| compound | symmetry | system | functional | remark | result |
|---|---|---|---|---|---|
| Ti₅Ir | No. 65 | - | SevenNet-l3i5 (machine-learned potential) | - | lowest optical phonon frequency at Γ (imaginary shown as negative) 54.00 1/cm |
| Hf4NiZn | Cmmm | on the lattice of Hf4PdZn | MACE-MPA-0 (machine-learned potential) | - | lowest optical phonon frequency at Γ (imaginary shown as negative) -52.07 1/cm |
| LaPdGaN | No. 129 | - | DFT-PBEsol | - | volume 17.1 Å³ per atom |
| MgWPd₆ | No. 123 | - | EAM (force field) | - | K0 132 GPa |
| HfZrPdZn | No. 99 | - | optB88-vdW | - | volume 18.6 Å³ per atom |
| Mg₃Hg₃Zn₂O₈ | No. 99 | - | DFT-r2SCAN | - | mass density 8.246 g/cm3; average nearest-neighbour interatomic distance 2.104 angstrom; a-axis length 3.155 angstrom; unit-cell edge length c 18.89 angstrom; mean distance d_avg of the 6 nearest atoms from the Hg site 2.400 angstrom |
| BaAl2O4 | P6322 | +1.5% uniaxial strain along [0001] | DFT-HSE06 | - | average strain perpendicular to the loading direction -0.318 % |
| Sb₄AlNAs₄ | No. 82 | +1% uniaxial strain along [110] | TASK | doubtful: the gap is so narrow that the bands may be crossed or inverted | calculated band gap 0.11 eV |